DFT results

H atom transfer from adsorbed CH2NH to the Si-terminated TaSi2(10-12) surface, leaving CHNH* was studied in r2SCAN+rVV10//rev-vdW-DF2 (remark: not checked against measurements; the surface itself rearranges), where its ΔE of reaction with adsorbates at infinite separation equals 0.09 eV.

Within r2SCAN+rVV10//rev-vdW-DF2, C6* chain scission to 2 CCC* on Ru(10-15) (chain-C6: a chain of bare carbon atoms) (remark: not checked against measurements) is found to have a ΔE of reaction with adsorbates at infinite separation of 0.11 eV.

splitting of chemisorbed WOF4 into adsorbed WOF3 and a fluorine adatom on Si-terminated WSi2(112) with the tetragonal structure was studied in optB88-vdW//rev-vdW-DF2 (remark: this method puts whole depositions too far uphill), where its ΔE of reaction with adsorbates at infinite separation equals -2.33 eV.

the elementary step CpH* → (Cp)* + H* over Mo(111) was studied in optB88-vdW//rev-vdW-DF2 (remark: not checked against measurements), where its ΔE of reaction with adsorbates at infinite separation equals -0.69 eV.

The reaction [C6H5N]H* + Hf(OtBu)4 → [C6H5N]Hf(OtBu)3* + tBuOH (Hf(OtBu)4 = tetrakis(tert-butoxo)hafnium) at a full inhibitor layer of aniline (bound by aniline + OH* → C6H6N* + H2O; 4.2 per nm²) on OH-terminated amorphous HfO2 (6.7 OH nm⁻²) (A = 1.19 nm² per cell) was studied in ωB97M-V//r2SCAN+rVV10 (remark: not checked against measurements; one patch of a glass that a learned potential made), where its net reaction energy with reactants and products at infinite separation equals 1.88 eV.

the dissociation of adsorbed Al(CH3CH(CH2)CH3)3 into adsorbed Al(CH3CH(CH2)CH3)2 and CH3CH(CH2)CH3 on Al/Sc-terminated Al3Sc(111) was studied in optB88-vdW//rev-vdW-DF2 (remark: this method puts whole depositions too far uphill), where its ΔE of reaction with adsorbates at infinite separation equals -0.35 eV.

The reaction [C2H3O2]* + Ru(dmbd)(CO)3 → [C2H3O2]Ru(dmbd)(CO)2* + CO (Ru(dmbd)(CO)3 = tricarbonyl(2,3-dimethylbutadiene)ruthenium) at a full inhibitor layer of acetic acid (bound by AcOH → C2H3O2* + ½ H2; 6.7 per nm²) on Cu (111), bare (A = 1.48 nm² per cell) was studied in r2SCAN+rVV10 (remark: not checked against measurements), where its reaction energy before product desorption, relative to the separated reactants equals 1.11 eV and its net reaction energy with reactants and products at infinite separation equals 1.25 eV.

The reaction O-H* + RuO4 → O-RuO3(OH)* at a full inhibitor layer of trimethoxy(phenyl)silane (bound by SiPh(OMe)3 + H* → SiC8H11O2* + CH4O; 2.1 per nm²), less one molecule per cell, on amorphous SiO2 with 4.1 OH per nm² (1.45 nm² cell) was studied in HSE06-D3(BJ)//r2SCAN+rVV10 (remark: not checked against measurements; its electronic state is in doubt; one patch of a glass that a learned potential made; the reference layer relaxed to a lower form; the slab has a lower form), where its reaction energy before product desorption, relative to the separated reactants equals 0.99 eV.